First-principles data

Ga$_2$O$_3$ in the amorphous phase, O atom (bonded to 3 Ga; 2.90 Å from the defect) at an O vacancy (charge 0; the missing O was bonded to 3 Ga; nearest metals Ga at 1.4 Å, Ga at 1.7 Å, Ga at 2.3 Å, Ga at 3.0 Å and Ga at 3.6 Å) / LAK on r2SCAN geometries (remark: such values missed their lab check; a learned potential made the glass) / ¹⁷O NMR quadrupolar coupling parameter C_Q: 4.95 MHz
cation-deficient wurtzite ZnO with 2.08% of cation sites vacant to compensate La on 4.17% of cation sites, stress-free, one quasi-random Zn45La2O48 cell, uniform polarization reversal through the layered hexagonal structure / r²SCAN (remark: not checked against measurements) / ΔE$_{sw}$ (switching barrier): 126.6 meV per formula unit / energy of the polarization-reversed state with respect to the starting state, for a fixed dopant arrangement: -0.2 meV per formula unit / c-axis spontaneous polarization, half the polarization change on switching: 84.4 μC/cm2
baddeleyite (zirconium dioxide), C$_{i}$, net spin 1 μB at charge +3 and 0 μB at charge +2, in a metastable form at charge +2 / r²SCAN (remark: one charge is never the lowest (negative U); such barriers missed their lab check, and real ones can be far lower) / E$_b$,n (classical, CC diagram, q = +3 before capture): 0.15 eV / electron capture barrier from Marcus theory (initial charge state +3): 0.07 eV
Ga/Gd co-doped rocksalt AlN with 12.5% Ga and 12.5% Gd on the cation sites, stress-free, one quasi-random Al36Ga6Gd6N48 cell / r2SCAN+rVV10 (remark: not checked against measurements) / a-axis lattice constant: 4.225 angstrom
OH-covered a-SiO$_2$ with 4.1 OH sites per nm², reaction O-H* + SiMe4 → O-SiMe3* + CH4 (first ligand exchange), 1.45 nm² cell / rev-vdW-DF2//r2SCAN+rVV10 (remark: not checked against measurements; one patch of a glass that a learned potential made; the reference surface relaxed to a lower form) / ΔE$_{ads}$ of the pre-reaction complex (negative when bound): -0.59 eV / overall reaction energy ΔE (isolated reactants → isolated products): -1.47 eV / reaction energy from separated reactants to separated products at the most favorable site found: -1.52 eV / relative energy of the adsorbed product state before desorption (separated reactants = 0): -1.70 eV / gaseous product desorption energy: 0.23 eV
niobium metal [#229], B$_{i}$, most stable site, B next to 6 Nb / r²SCAN / shortest B-Nb interatomic distance: 2.14 angstrom / shortest distance from B to any Nb site of the undistorted host lattice: 1.66 angstrom
indium gallium zinc oxide [#160], F$_{i}$, ordered model, charge -1, no free-carrier scattering, 1e20 defects/cm³ / r2SCAN + T-matrix and Boltzmann transport (remark: this method missed its lab check on dopants that give free carriers; the defect's scattering is probably a little low; the real, disordered material conducts heat much less well) / lattice thermal conductivity along the c axis at room temperature: 15.5 W/m·K
wurtzite zinc(II) oxide [#186], nearest-neighbor In$_{Zn}$–V$_{O}$ pair, net spin 0 μB at charge +3 and 1 μB at charge +2, in a metastable form at charge +3 / HSE06 (remark: one charge is never the lowest (negative U); the pair isn't bound at some charges; such values missed their lab check) / relaxation energy in charge state +3, from the equilibrium geometry of charge state +2: 1.00 eV / relaxation energy in charge state +2, from the equilibrium geometry of charge state +3: 1.37 eV
Si(100)-2×1 fully covered by H-Si-Si-H dimers, one impact of a neutral 25 eV Kr atom, incident along the normal, on a line that passes 1.92 Å from Si 1.2 Å below the top and 0.14 Å from Si 2.5 Å below the top, slab at 0 K, at the moment of the greatest force on the projectile / r2SCAN molecular dynamics (remark: one trajectory, not a mean) / projectile force F$_{proj}$: 14.2 eV/Å / d(projectile–nearest Si): 1.88 angstrom / projectile kinetic energy: 9.64 eV
WS2, recoiling S atom, 2H polytype, bonded to 3 W, 168-atom cell at 0 K, at r2SCAN+rVV10's lattice, kicked about 3° off [11-20], 47° from pointing at a bonded neighbour, on a line that passes 0.2 Å from the S atom 3.2 Å ahead / r2SCAN molecular dynamics (remark: not checked against measurements) / TDE for any surviving defect: 23.7 eV / minimum recoil energy to create a vacancy–interstitial pair of either the recoiling atom or another atom: 23.7 eV
Cl loss from NiCl$_2$* to give NiCl* and Cl* on the Si-terminated (111) facet of NiSi$_2$ already carrying 15.6 Si adatoms per nm², 1.15 nm² cell / r2SCAN+rVV10//rev-vdW-DF2 (remark: the same calculation in rev-vdW-DF2 missed its lab check on clean surfaces' barriers) / E$_{TS}$ relative to the gas-phase reactant: -2.87 eV / TS energy shift, covered minus clean surface, gas-referenced: -0.03 eV
GaF$_3$(01-12) (5-fold-coordinated site), ligand transfer F* + SiHCl(CH3)2 → Cl* + SiHF(CH3)2, which hands Cl to a top Ga atom (originally bonded to 5 F), 2.01 nm² cell / rev-vdW-DF2//r2SCAN+rVV10 (remark: not checked against measurements) / lowest bound-state energy found, referenced to the separated reactants: -1.78 eV
short-circuited Al(001)/PbZr$_{0.5}$Ti$_{0.5}$O$_3$(001)/Al(001) capacitor with a tetragonal P4mm film, 16 cation planes thick, ending in (Zr,Ti)O2 below and PbO above, ordered alloy, fcc Al strained to fit the film, abrupt single-domain model, polarized toward the top interface / LDA on r2SCAN+rVV10 geometries (remark: the same calculation in HSE06 missed its lab check; an electrode reconstructed; carriers spilled into the film in r2SCAN+rVV10, so barriers and fields reflect a pinned band edge, not the interface) / electron barrier height for polarization directed away from the interface: -0.21 eV / electron barrier height for polarization directed toward the interface: 0.60 eV / hole barrier height for polarization directed away from the interface: 2.54 eV / hole barrier height for polarization directed toward the interface: 1.73 eV
Ni(EtCp)2 adsorbed on Al-terminated NiAl(100) / optB88-vdW//rev-vdW-DF2 (remark: the same calculation in rev-vdW-DF2 missed its lab check) / surface binding energy of the adsorbate, E$_b$ (negative if bound): -2.40 eV / formation energy with Ni(s), CH$_4$(g) and H$_2$(g) as reference states: 12.65 eV
o-hafnia [#29], nearest-neighbor Sr$_{Hf}$–V$_{O}$ pair, charge +1, spin 1/2, on the O site with 3 Hf at a mean 2.10 Å, about C1 symmetry, nucleus: Hf with 7 O at 2.09 to 2.24 Å, 3.79 Å from the atom with the most spin / PBEsol on HSE06 geometries (remark: this charge is never the stable one; the electron may be partly the host's own) / atomic spin population (Voronoi partitioning): 0.001 electrons
zirconium mononitride [#225], under a constant hydrostatic pressure of 8 GPa, in tension along [111], other stresses relaxed, stress and strain counted from the hydrostatic state / r²SCAN (remark: past the first instability in r2SCAN) / true axial stress σ$_t$ under 37.5% tensile strain: 102.2 GPa / true axial stress σ$_t$ under 40% tensile strain: 104.0 GPa / true axial stress σ$_t$ under 42.5% tensile strain: 105.0 GPa / true axial stress σ$_t$ under 45% tensile strain: 104.4 GPa / true axial stress σ$_t$ under 47.5% tensile strain: 102.1 GPa